Sr3YbNiO6 (No. 15) was studied in r²SCAN+U (remark: the magnetic order is undecided), where its magnetic moment equals 0.0 μ_B/atom. Within DFT-r2SCAN, Nb2NH (No. 156) is found to have a magnetic moment of 0.0 μ_B/atom. Within DFT-r2SCAN, NaBiAl2O6 (No. 146) is found to have an E_f of -2.2 eV atom⁻¹. CuNi3O4 (No. 221) was studied in DFT-r2SCAN, where its E_f equals -1.0 eV atom⁻¹. orthorhombic MnCoGe was studied in DFT-PBE, where its crystallographic density Dx equals 7.96 g/cc, its energy above the lowest-energy combination of other phases equals 21 meV per atom, its cohesive energy Ec equals 4.39 eV atom⁻¹ and its density of states at the Fermi energy equals 0.47 per eV per atom. Within DFT-HSE06, YCuS2 (No. 62) is found to have a calculated bandgap energy of 2.7 eV. Within rev-vdW-DF2, Sn2SF2 (No. 44) is found to have a mean atomic volume of 20 A^3/atom. TiCoH (No. 51) was studied in DFT-r2SCAN, where its shear modulus μ equals 99 GPa and its elastic modulus equals 248 GPa. Mn2Co2N (No. 123) was studied in DFT-r2SCAN, where its mean atomic volume equals 11 A^3/atom. Within DFT-r2SCAN, Cr4NiSb5 (No. 5) is found to have a crystallographic density Dx of 7.11 g/cc, an energy above the lowest-energy combination of other phases of 84 meV per atom, a cohesive energy Ec of 3.22 eV atom⁻¹ and a density of states at the Fermi energy of 0.44 per eV per atom. Within DFT-r2SCAN, HfCoSn (No. 216) is found to have a mean atomic volume of 19 A^3/atom. Within vdW-DF-cx, ZrAs2SeS4 (C2) (no spin) is found to have a mean atomic volume of 23 A^3/atom. CsNaAs2O6 (No. 5) was studied in DD-r²SCANH with spin-orbit coupling, where its calculated bandgap energy equals 8.2 eV. Within DFT-PBEsol, KY2CuS4 (Cmcm) is found to have a magnetic moment of 0.0 μ_B/atom. Within DFT-PBE, Ho3Pd4Ge4 (No. 71) (remark: 4f moments left out) is found to have a magnetic moment of 0.0 μ_B/atom. Within DFT-PBE, Li4Cr2O7(O2) (No. 1) (non-spin-polarized) is found to have a crystallographic density Dx of 2.61 g/cc and a cohesive energy Ec of 4.65 eV atom⁻¹. GdTe2 (No. 63) was studied in DFT-r2SCAN, where its crystallographic density Dx equals 7.21 g/cc, its energy above the lowest-energy combination of other phases equals 39 meV per atom, its cohesive energy Ec equals 4.21 eV atom⁻¹ and its density of states at the Fermi energy equals 0.28 per eV per atom. BaMn2Si2 (No. 139) was studied in r²SCAN+rVV10, where its crystallographic density Dx equals 4.93 g/cc, its cohesive energy Ec equals 4.17 eV atom⁻¹ and its density of states at the Fermi energy equals 0.208 per eV per atom. YOs2IrB2 (No. 65) was studied in DFT-PBE, where its E_f equals -0.5 eV atom⁻¹. Ba2CePtO6 (No. 225) was studied in DFT-PBE, where its E_f equals -2.4 eV atom⁻¹. Within r²SCAN linear response, mean field, double perovskite Ca2CrOsO6 (transition: Curie) is found to have a mean-field Curie temperature from linear-response theory of 541 K. Mn2Mo2O7F2 (No. 44) was studied in r²SCAN+U+rVV10, where its mean atomic volume equals 13 A^3/atom. Within DFT-PBE, Cs2CrSe2 (No. 63) is found to have a mean atomic volume of 37 A^3/atom. Tl2HgF6 (P4/nmm) was studied in DFT-HSE06, where its calculated Eg^dir equals 1.86 eV.